First-principles data

Calculations on Mg₂GeS₄ (No. 164) with HSE06 hybrid DFT yield a CBM effective mass of 0.28 m_0.
Calculations on Yb₂O₂S (No. 164) (under 3 GPa pressure) with N12-SX (remark: doubtful) yield a CBM effective mass of 0.64 m_0.
With rev-vdW-DF2, we obtain for VW₃Se₈ (No. 25) ((010) in-plane biaxial strain of -1.5%, no out-of-plane cell relaxation) a D(E) averaged from about 0.4 eV below to about 0.4 eV above EF of 0.360 states/eV per atom, an E_strain of 6.614 meV/atom and an average in-plane normal stress (+ tensile, − compressive) of -3.529 GPa.
Calculations on Pd₃Au₄ (No. 71) with EAM (force field) yield a bulk elastic modulus of 175 GPa.
Calculations on Ba₂GeSe₄ (No. 11) ((100) in-plane biaxial strain of +3%, no out-of-plane cell relaxation) with r2SCAN meta-GGA yield an average nearest-neighbour interatomic distance of 2.634 Å, a shortest bond length from Ge to its first coordination sphere of 2.358 Å and a longest Ge–X distance (X = first-shell neighbor) of 2.366 Å.
With BEEF-vdW, we obtain for Ga₃B₅N₆Sb₂ (No. 6) (remark: doubtful: the cells may differ in a second way, such as a distortion that only some of them made, so their differences needn't come from the stated change) a D(E) averaged from about 0.4 eV below to about 0.4 eV above EF of 0.131 states/eV per atom.
Calculations on Cd2CoHgTe4 (Pmm2) with N12 yield a total magnetic moment per atom of 0.00 μB/atom.
Calculations on Mo4Nb (I4/m) with r2SCAN meta-GGA yield a volume of 16.1 Å³/atom.
Calculations on AgInSe₂ (No. 31) with r2SCAN meta-GGA yield a crystal density of 5.567 g/cm³ and an average nearest-neighbour interatomic distance of 2.569 Å. In experiments on AgInSe2 (chalcopyrite, I-42d), the density is 5.81 g/cm³ (X-ray).
Calculations on BaPt₂As (No. 122) with HSE06 hybrid DFT yield a formation energy per atom of -0.95 eV/atom.
With r2SCAN meta-GGA, we obtain for Ti₂IrPtNi₂Al₂ (No. 115) a D(E) averaged from about 0.2 eV below to about 0.2 eV above EF of 0.771 states/eV per atom.
With PBEsol+DMFT, we obtain for C₄H₈CuN₂O₄ (No. 14) a largest long-lived d-shell local moment in the paramagnetic state of 0.807 μ_B and an instantaneous d-shell moment (maximum over sites) of 0.912 μ_B.